DFT results

When the aqueous cleavage of the Al-O bond of [Al(OH)3-OSi(OH)3]⁻ (a cluster model of a silicate of Al) by water (pure-water hydrolysis, 3 explicit water molecules added) is calculated with LC-ωPBE-D3(BJ)/SMD//B3LYP-D4 (remark: this method missed its lab check; the change with temperature is unreliable; the metal has fewer neighbors than in many solids, so may react far more easily than its film; the metal may hold too few waters; ωB97M-V's barriers on metals are below measured ones; forms with a further bridge, which can be much lower, were left out), the log10 of the Eyring rate per bond in s⁻¹ (80 °C, in pure water) is 2.8 and the log10 of the Eyring rate per bond in s⁻¹ (160 °C, in pure water) is 2.9. We ran LC-ωPBE-D3(BJ)/SMD//B3LYP-D4 on neutral aqueous hydrolysis of ZrF3–OZr(OH)3 (a cluster mimicking ZrO2) at the Zr–O bond (pure-water hydrolysis, 3 explicit water molecules added) (remark: this method missed its lab check; the change with temperature is unreliable; the metal has fewer neighbors than in many solids, so may react far more easily than its film; the metal may hold too few waters; ωB97M-V's barriers on metals are below measured ones; forms with a further bridge, which can be much lower, were left out) and found that its log10 of the Eyring rate per bond in s⁻¹ (80 °C, in pure water) is 5.2 and its log10 of the Eyring rate per bond in s⁻¹ (160 °C, in pure water) is 6.7. When the aqueous oxidation of the Si-Sb bond of Si(OH)3-SbH2 (a cluster model of antimony-doped silicon) by H2O2 (3 further explicit waters, etchant at 1 mol/L, multistep oxidation) is calculated with LC-ωPBE-D3(BJ)/SMD//B3LYP-D4 (remark: this method missed its lab check; the change with temperature is unreliable), the log10 of the Eyring rate per bond in s⁻¹ (80 °C, 1 mol/L of etchant) is -6.7. When HF2⁻(aq) with NH4⁺(aq) cleaving the Si-Si bond of SiF-Si at a corner of a ten-atom silicon cluster capped with H modelling a (111) surface (with 3 extra water molecules treated explicitly, 1 mol L⁻¹ preassembled etchant, via an associative pathway) is calculated with LC-ωPBE-D3(BJ)/SMD//B3LYP-D4 (remark: this method missed its lab check; the change with temperature is unreliable), the log10 of the Eyring rate per bond in s⁻¹ (80 °C, 1 mol/L of preassociated etchant) is -4.6. When the reaction of GaCl2(H2O)–NHGa(OH)2(H2O) (model compound for GaN) with HF and the H3O⁺ ion that cleaves the Ga–N linkage in water (via initial addition of the incoming ligand to the metal, 1 M etchant as a preformed complex, 3 added explicit waters) is calculated with ωB97M-V/C-PCM//B3LYP-D4 (remark: this method missed its lab check; the change with temperature is unreliable; the metal has fewer neighbors than in many solids, so may react far more easily than its film; the metal may hold too few waters; ωB97M-V's barriers on metals are below measured ones; forms with a further bridge, which can be much lower, were left out), the log10 of the Eyring rate per bond in s⁻¹ (80 °C, 1 mol/L of preassociated etchant) is 5.1. When the Si etch reaction in which OH⁻(aq) accompanied by N(CH3)4⁺(aq) cleaves the Si-Si bond of the model cluster SiH2F-SiH3 (with 3 extra water molecules treated explicitly, 1 mol L⁻¹ preassembled etchant, via an associative pathway) is calculated with ωB97M-V/C-PCM//B3LYP-D4 (remark: this method missed its lab check; the change with temperature is unreliable; rough, as its top isn't a saddle), the log10 of the Eyring rate per bond in s⁻¹ (80 °C, 1 mol/L of preassociated etchant) is 7.0. We ran PBE0-D3(BJ)/SMD//B3LYP-D4 on the aqueous-phase reaction SiH2(OH)-Si(SiH3)2GeH3 + HF2⁻ (Si–Si cleavage, SiGe cluster model) (associative pathway, 3 additional explicit waters, etchant concentration 1 mol/L) (remark: this method missed its lab check; the change with temperature is unreliable; rough, as its top isn't a saddle) and found that its log10 of the Eyring rate per bond in s⁻¹ (80 °C, 1 mol/L of etchant) is 2.5. We ran ωB97M-V/C-PCM//B3LYP-D4 on Ge-O bond breaking by HF(aq) in SiGe modeled as a GeH2(SiH3)-OH cluster (associative pathway, 3 additional explicit waters, etchant concentration 1 mol/L) (remark: this method missed its lab check) and found that its log10 of the Eyring rate per bond in s⁻¹ (25 °C, 1 mol/L of etchant) is 0.9. When the aqueous cleavage of the Sn-O bond of Sn(OH)-OSnOH (a cluster model of SnO) by HF (3 further explicit waters, etchant at 1 mol/L, a path on which the metal first binds the new group) is calculated with ωB97M-V/C-PCM//B3LYP-D4 (remark: this method missed its lab check; the change with temperature is unreliable; rough, as its top isn't a saddle; the metal has fewer neighbors than in many solids, so may react far more easily than its film; the metal may hold too few waters; ωB97M-V's barriers on metals are below measured ones; forms with a further bridge, which can be much lower, were left out), the log10 of the Eyring rate per bond in s⁻¹ (80 °C, 1 mol/L of etchant) is 7.9. When Zr–O bond cleavage by F⁻ in the zirconium silicate cluster model Zr(OSiH3)2(OH)-OSiH3 in aqueous solution (3 extra explicit H2O, [etchant] = 1 M, incoming ligand coordinates to the metal first) is calculated with LC-ωPBE-D3(BJ)/SMD//B3LYP-D4 (remark: this method missed its lab check; the change with temperature is unreliable; the metal has fewer neighbors than in many solids, so may react far more easily than its film; the metal may hold too few waters; ωB97M-V's barriers on metals are below measured ones; forms with a further bridge, which can be much lower, were left out), the log10 of the Eyring rate per bond in s⁻¹ (80 °C, 1 mol/L of etchant) is 5.1. When Si-C scission of SiF3-CH2NH2 by undissociated HF in water, modelling a low-k film before or after plasma exposure (associative pathway, 3 additional explicit waters, etchant concentration 1 mol/L) is calculated with LC-ωPBE-D3(BJ)/SMD//B3LYP-D4 (remark: this method missed its lab check; the change with temperature is unreliable), the log10 of the Eyring rate per bond in s⁻¹ (80 °C, 1 mol/L of etchant) is -5.0. When the aqueous cleavage of the Si-O bond of SiF3-OHf(OH)3 (a cluster model of a silicate of Hf) by HF with H3O⁺ (3 further explicit waters, etchant at 1 mol/L, its parts already together, associative path) is calculated with PBE0-D3(BJ)/SMD//B3LYP-D4 (remark: this method missed its lab check; the change with temperature is unreliable; the metal has fewer neighbors than in many solids, so may react far more easily than its film; the metal may hold too few waters; forms with a further bridge, which can be much lower, were left out), the log10 of the Eyring rate per bond in s⁻¹ (80 °C, 1 mol/L of preassociated etchant) is 6.3.